Ho5In3 (space group I4/mcm); PBEsol; volumetric mass density 8.91 g/cm^3; N(EF) 0.82 per eV per atom
Pt₃HgO₆ (space group Cmmm, no. 65); r2SCAN; V/N 11.9 A^3/atom